O-vacancy defect in low-density a-InGaZnO₄ (5.24 g cm⁻³), simulation cell of 168 atoms, sample ID 7
functional: HSE06 (relaxed in HSE06) + transition-state theory with r²SCAN prefactors
remark: a learned potential made the glass; not checked against measurements; corrected for the glass's own relaxation; a lower path may be missing
log10(D [cm²/s]) (q = +2, T = 100 °C): -19.3
log10(D [cm²/s]) (q = +2, T = 200 °C): -15.2
log10(D [cm²/s]) (q = +2, T = 300 °C): -12.6
log10(D [cm²/s]) (q = +2, T = 400 °C): -10.8

CaRu₂As₂ [I4/mmm], relaxed using the r2SCAN functional
functional: HSE06 + Boltzmann transport with a constant relaxation time
remark: the same calculation in r2SCAN missed its lab check on Hall coefficients for a constant mean free path
weak-field ordinary Hall coefficient at 295 K with the magnetic field along the a axis: 3.99 ×10⁻¹⁰ m³/C
low-field ordinary Hall coeff. (295 K, B ∥ c, n-type negative): -2.41 ×10⁻¹⁰ m³/C
orientationally averaged weak-field ordinary Hall coefficient at 295 K: 1.86 ×10⁻¹⁰ m³/C

Ta–N bond scission by H₃PO₄(aq) in the TaO(OH)₂-NHTaO(OH)₂ cluster model of an oxidized Ta nitride surface, alternative path (not the lowest found) with the incoming ligand adding to the metal first, 3 extra explicit waters, 1 M etchant
functional: ωB97M-V/C-PCM//B3LYP-D4
remark: this method missed its lab check; the metal has fewer neighbors than in many solids, so may react far more easily than its film; the metal may hold too few waters; ωB97M-V's barriers on metals are below measured ones; forms with a further bridge, which can be much lower, were left out
largest free energy barrier at 25 °C measured from the reactants or any preceding minimum: 91.4 kJ mol⁻¹

amorphous InGaZnO₄ capped with amorphous SiO₂ (model no. 2), O atom (bonded to 2 Zn at 1.87 to 1.89 Å and 1 In at 2.07 Å; 1.2 Å into the amorphous InGaZnO4 from the interface) in a stack
functional: PBEsol ΔSCF on HSE06 geometries
remark: atoms' shifts narrowly missed their lab check; one small model of the interface
E_B − ⟨E_B⟩ for O 1s (average taken inside the amorphous InGaZnO₄): -0.44 eV
O 1s binding energy shift without final-state screening, measured from the average line inside the amorphous InGaZnO₄: -0.55 eV
final-state screening component of the O 1s XPS shift from the mean line in the bulk-like region of the amorphous InGaZnO₄: 0.11 eV